First-principles data

Q: What does rev-vdW-DF2 give for As4S4TeSe in Imm2, #44 (ε_[100] = -1.5%, uniaxial)?
A: The volume is 26.5 Å³ per atom.

Q: What does DFT-r2SCAN give for TiNbRu2 in P4/mmm (-1.5% uniaxial strain along [110])?
A: The volume is 15.0 Å³ per atom.